Calculated properties

With r²SCAN, we obtain for an In atom (bonded to 5 O and 1 H; to 5 O without the defect; 2.08 Å from the defect) at an O vacancy with one H 3.4 Å away (charge -1; as H on metal; the missing O was bonded to 3 In and 1 Zn; the metals nearest to the vacant site are Zn at 1.6 Å, In at 1.9 Å, In at 1.9 Å, In at 2.8 Å and In at 3.4 Å) in amorphous In-Zn-O with In:Zn = 1:1 (remark: such values missed their lab check, which had only other elements; a learned potential made the glass; it may ionize in a larger cell; metals trap two of the electrons, and in HSE06 such forms are almost never as stable as charge +1) a quadrupole coupling constant C_Q of ¹¹⁵In of -147 MHz and a quadrupole asymmetry parameter η of 0.69.
With rev-vdW-DF2, we obtain for the band of the free N-H stretch of hydrogen-bonded NH2 bonded to Si (the higher in wavenumber of 2 such; one mode per cell) at the reacting site before the step N-H* + N-Hf(NH2)3* → (N)2Hf(NH2)2* + NH3 (earlier: HfCl4 binds at N-H and loses Cl as HCl, then NH3 replaces the grafted group's Cl with NH2, releasing HCl (three times)) on β-Si3N4(0001) functionalized with NH2 at 6.0/nm² and NH at 6.0/nm² (1.5 nm² per periodic cell) (remark: not checked against measurements) an infrared intensity per cell for polarization perpendicular to the surface of 0.9 km/mol.
With r2SCAN+rVV10, we obtain for Pd/m-HfO2(-111) (single adatom, clean surface) a d(ad–O), shortest, most stable site of 2.28 angstrom, an adatom height at the lowest-energy site, relative to the outermost atom of the clean surface of 0.62 angstrom, a Bader charge q in the most favorable site of 0.06 e and an adatom spin moment magnitude (Hirshfeld) at the preferred adsorption site of 0.00 Bohr magnetons.
With RPBE, we obtain for diffusive transport of phosphorus along the Σ3[1-10](111) symmetric tilt GB in copper (fcc) (remark: the same calculation in r2SCAN missed its lab check) an energy barrier for migration along [1-10] of the pair formed by P on a Cu site and a Cu vacancy of 0.50 eV, an energy barrier for migration along [11-2] of the pair formed by P on a Cu site and a Cu vacancy of 0.50 eV, a P interstitial/interstitialcy migration energy, [1-10] direction of 0.30 eV and a P interstitial/interstitialcy migration energy, [11-2] direction of 0.30 eV.
Calculations on Sb on Ge's site next to a vacancy of Ge in rutile GeO2 [P42/mnm] (charge -2, spin 1/2, about C1 symmetry, nucleus: O with 2 Ge at 1.91 Å, with the most spin) with HSE06 (remark: the sign means little, as η is near 1) yield a quadrupolar coupling constant χ of oxygen-17 of -13.4 MHz and a η of 0.92.
With DD-RSH-CAM, we obtain for Nb substituting for Mg (Nb(Mg)) in MgZn7Se8 [F-43m] (chemically ordered alloy) an emission linewidth at 300 K for electron capture by the +2 charge state of 0.34 eV.
With HSE06 on r2SCAN geometries, we obtain for an O atom (bonded to 3 Ga; to 2 Ga without the defect; 3.02 Å from the defect) at interstitial H (charge +1; as a hydroxyl; nearest metals Ga at 2.4 Å, Ga at 2.5 Å, Ga at 2.8 Å, Ga at 3.0 Å and Ga at 3.1 Å) in non-crystalline Ga2O3 (remark: such values missed their lab check; a learned potential made the glass; includes a lasting rearrangement of the glass) a ¹⁷O quadrupole coupling C_Q (eQV_zz/h) of 5.97 MHz.
Calculations on an O atom (bonded to 3 In; 3.75 Å from the defect) at an O vacancy holding two H (charge +2; as one H on metal and a hydroxyl; the missing O was bonded to 3 In; nearest metals In at 1.9 Å, In at 2.2 Å, In at 2.7 Å, In at 3.1 Å and In at 3.3 Å) in amorphous In-Zn-O with In:Zn = 5:1 with HSE06 on r2SCAN geometries (remark: such values missed their lab check; a learned potential made the glass) yield a ¹⁷O quadrupole coupling C_Q (eQV_zz/h) of 5.16 MHz.
Calculations on a Hf–La defect pair (Hf(Al)–La(Al)) in alpha-Al2O3 [R-3c] (charge +2, spin 1/2, about C1 symmetry, nucleus: O with 4 Al at 1.88 to 2.23 Å and 1 O at 2.08 Å, with the most spin) with r2SCAN on HSE06 geometries yield a quadrupolar coupling constant χ of oxygen-17 of -6.97 MHz and a Voronoi spin population of the atom of 0.457 electrons.
With PBE0-D3(BJ)//ωB97X-D3(BJ), we obtain for the gas-phase oxidative addition WCp2 + HI → WHCp2I (remark: the same calculation in ωB97M-V missed its lab check on transition metals' reaction enthalpies; strong spin-orbit coupling is left out) an enthalpy change of the reaction at 298 K of -244.3 kJ/mol.
Calculations on Pca2₁ ZrO2 with 6.25% Sn on the cation sites (ε_xx = ε_yy = -2% referred to the polar phase's (111) plane, this phase's own lowest-energy orientation, one SQS realization, Zr30Sn2O64) with LDA (remark: not checked against measurements) yield an energy above the polar Pca2_1 film of -0.4 meV per formula unit.
With RPBE//r2SCAN+rVV10, we obtain for the etch step SOCl2(g) → Cl (on 1 Al) + SOCl (on 1 Al and 1 N), with the surface's Al-N formed, and Al-N parted (SOCl2 breaking its S-Cl bond) on bare AlN(10-10) (0.93 nm² cell) (remark: not checked against measurements; a lower product lies off this path; crowded by its periodic images) an E_rxn (product minus isolated reactants) of -3.43 eV.
With HSE06 on r2SCAN geometries, we obtain for a Zn atom (bonded to 4 O at 1.93 to 2.13 Å) in amorphous In-Zn oxide (In:Zn = 1:2) (defect-free, quenched sample 5) (remark: such values missed their lab check; a learned potential made the glass) a C_Q(⁶⁷Zn) of 25.3 MHz.
Calculations on gaseous GaCl2(NiPr2) (name: dichloro(diisopropylamido)gallium) with PBE0-D3(BJ)//ωB97X-D3(BJ) (remark: not checked against measurements; the ion is at best metastable) yield an adiabatic ionisation potential (AIP) of 7.70 eV.
Calculations on an Y–vacancy defect pair (Y(La)–v(O)) in A-type La2O3 (charge +1, spin 1/2, on the O site with 6 La at a mean 2.73 Å, about Cs symmetry, nucleus: La with 6 O at 2.30 to 2.72 Å, with the most spin, mean of 2 alike) with HSE06 (remark: the isotropic part lacks core polarization) yield a ¹³⁹La Fermi contact hyperfine coupling of 128 MHz and a b(¹³⁹La) (A∥ = a_iso + 2b) of 22.2 MHz.
With RPBE on rescaled r2SCAN geometries, we obtain for an excess chlorine atom in a-Ir45Ta55 (avg. over cells, w/o ZPE) (remark: not checked against measurements; the glass itself settled at a site, which makes this unsure; a most stable site has a host atom moved to another place, and a lower one may have been missed; an unconverged hop may be higher; a site's energy may be too low, if the glass itself settled; for H in metallic glasses such barriers are mostly above the measured ones; a learned potential made the glass) a diffusion activation energy of 2.50 eV.
With ωB97M-V//ωB97X-D3(BJ), we obtain for the gas-phase ligand scrambling AlHCl2 + AlH3 → 2 AlH2Cl (remark: not checked against measurements) an enthalpy change of the reaction at 298 K of -6.4 kJ/mol, a ΔG_r at 1 bar and 100 °C of -10.3 kJ/mol, a ΔG_r at 1 bar and 200 °C of -11.3 kJ/mol, a ΔG_r at 1 bar and 300 °C of -12.4 kJ/mol and a ΔG_r at 1 bar and 400 °C of -13.5 kJ/mol.
Calculations on three-coordinated Si defect (2 × Si, 1 × O neighbors) near the interface of Si(001) with HfSiO4 (0.7 Å into the Si from interface 1, the upper (001) face of Si against HfSiO4, total charge 0, reaction: Si-H → bare Si + H in a nearby bond) with r²SCAN (remark: one path at one site in one model; the same calculation in HSE06 missed its lab check) yield an activation energy of the forward reaction of 2.81 eV, a reverse energy barrier of 0.84 eV and an energy difference between final and initial states, E_f − E_i of 1.97 eV.
With PBEsol on HSE06 geometries, we obtain for C on B's site next to Si on B's site in h-BN [P63/mmc] (at the measured lattice, charge +1, spin 1/2, about C1 symmetry, nucleus: Si with 3 N at 1.68 to 1.74 Å, part of the defect and with the most spin) a Voronoi spin population of the atom of 0.528 electrons.
Calculations on the reaction Ir(CH2CHCH2)3* → Ir(CH2CHCH2)2(CH2CCH2)* + H* on Ir(111) precovered with 5.6 NH per nm² (1.61 nm² cell) with optB88-vdW//rev-vdW-DF2 (remark: the same calculation in rev-vdW-DF2 missed its lab check on clean surfaces' barriers; the layer has a lower arrangement that the search missed; the search may have missed a lower arrangement of the layer; any barrier to entering the layer is left out) yield a transition-state energy relative to the gas-phase reactant of 0.04 eV.
With r2SCAN+rVV10, we obtain for the reaction Si-O + NH3 → Si-NH2 + H-O of one molecule with one Si-O bond in glassy Zn2SiO4 (1.6 Å Si–O bond, the one site taken for a low TS, attacked Si neighbours 4 O, leaving O neighbours 1 Si and 1 Zn, 109° to the bond, TS configuration) (remark: a learned potential made the glass; other bonds change too; leaves out any barrier to the bond's final parting) a ν_imag (rest of the glass frozen) of 279 1/cm, a Si···O separation of the attacked centre and the leaving atom of 1.70 angstrom, a r(Si_attacked–N_molecule) of 2.65 angstrom, a separation between the incoming molecule's N and the transferred H of 1.76 angstrom and an internuclear distance r from the migrating H to the leaving-group O of 1.00 angstrom.
With HSE06 on r2SCAN+rVV10 geometries, we obtain for rock salt GaN with Zn on 6.25% of the cation sites and W on 2.08% of the cation sites (stress-free, one quasi-random Ga44Zn3WN48 cell) (remark: the same calculation in r2SCAN+rVV10 missed its lab check) a ΔE relative to wurtzite of 880.5 meV per formula unit.
With r2SCAN+rVV10, we obtain for the reaction W-O + NH3 → W-NH2 + H-O of one molecule with one W-O bond in glassy WO3 (at one 1.69 Å bond picked as typical, with the attacked W bonded to 6 O, and the leaving O to 1 W, in the product) (remark: a learned potential made the glass; its cells are open ones, with large voids; the attacked bond doesn't fully break) a Bader atomic charge Q of the attacked tungsten centre of 2.99 e, a net Bader charge on the departing O of -1.10 e, a net atomic charge of the molecule's N from Bader analysis of -1.21 e and a Bader charge of the transferred hydrogen of 0.67 e.
Calculations on one NH3 molecule in glassy GeSe2 (energetically preferred site in one glass model, centered 1.65 Å from the nearest atom of the unperturbed network, closest approach N–Ge at 2.00 Å) with r2SCAN+rVV10 (remark: not checked against measurements; a learned potential made the glass; bonds of the glass change) yield a solution energy (relative to the free gas, negative if bound) of -0.61 eV and an E_sol(with ZPE) − E_sol(without ZPE) of 0.12 eV.
With r²SCAN, we obtain for substitutional Re on the Si site at the Lomer dislocation core in Si [Fd-3m] (Burgers vector 1/2⟨110⟩, line along ⟨110⟩, glide plane (001), core structure: 5/7 ring, one defect per 15.4 Å of line) (remark: not checked against measurements; the crystal between the cell's cores is strongly sheared) a Fermi level above the bulk VBM at which the defect in the bulk changes between charge states 0 and -1 of 0.21 eV.
With LDA, we obtain for In-Gd co-doped h-BN-like AlN (12.5% In, 12.5% Gd of cation sites), constrained to be planar (stress-free, Al36In6Gd6N48 SQS supercell, one configuration) (remark: not checked against measurements) an a-axis length of 3.417 angstrom and a unit-cell edge c of 4.387 angstrom.
With GGA-PBEsol, we obtain for the band of the antisymmetric deformation of CH3 bonded to N (the lower in wavenumber of 2 such; 2 modes per cell) at the reacting site before the step NMe2* → NMe* + CH3* (earlier: NMe2 is adsorbed alone) on clean (0001) surface of ruthenium (1.0 nm² per periodic cell) (remark: such values missed their lab check in r2SCAN+rVV10) an intensity-weighted mean harmonic frequency of 1281 1/cm.
With PBEsol on r2SCAN+rVV10 geometries, we obtain for a shorted capacitor of wurtzite Al0.67Sc0.33N (0001) on Pt(111) and under Hf-ended HfN(111) (8 cation planes thick, ordered alloy with zigzag chains of the rarer cation, fcc Pt and rock-salt HfN strained to fit the film, abrupt single-domain model) (remark: not checked against measurements) an energy difference between polarization states (up minus down) of 2.07 J m⁻².
Calculations on the reaction 5 Ta(CH3)3Cl2(g) + 25/4 N2H4(g) → Ta5N6(s) + 13/4 N2(g) + 15 CH4(g) + 10 HCl(g) with RPBE//rev-vdW-DF2 (remark: this method missed its lab check, putting depositions too far uphill) yield a ZPE-uncorrected reaction energy (electronic energies only) of -18.06 eV, a free energy of reaction, ΔG_r, at 200 °C and a partial pressure of 1 bar for each gas of -28.42 eV, a free energy of reaction, ΔG_r, at 300 °C and a partial pressure of 1 bar for each gas of -30.20 eV and a free energy of reaction, ΔG_r, at 400 °C and a partial pressure of 1 bar for each gas of -31.97 eV.
Calculations on the reaction H* + H* → H2(g) (recombinative desorption) at two bonded surface atoms (Ga-H and As-H) on otherwise clean In0.5Ga0.5As(110) surface (in-plane supercell area 1.46 nm²) with RPBE//r2SCAN+rVV10 (remark: r2SCAN+rVV10 missed its lab check on barriers; a higher saddle may lie on the way; one random arrangement of the alloy) yield a reaction barrier of 1.19 eV and an E_b,rev referenced to the adsorbed products of 1.39 eV.
With ωB97X-D3(BJ), we obtain for the gas-phase abstraction MoH2(EtCp)2 + H → MoH2(cyclo[C(CHCH3)CHCHCHCH])(EtCp) + H2 a length of the reacting C–H bond in the first reactant of 1.10 angstrom, a Mayer bond index for the C-H bond that reacts in the first reactant of 0.94, a Hirshfeld atomic charge on molybdenum in reactant 1 of 0.35 e and a first-reactant Hirshfeld net charge on the reacting C of -0.07 e.
With ωB97M-V//ωB97X-D3(BJ), we obtain for the gas-phase dissociation V(NCO)4 → V(NCO)3 + NCO (remark: not checked against measurements; a structure keeps a stray imaginary mode) a BDE at 0 K of 3.05 eV.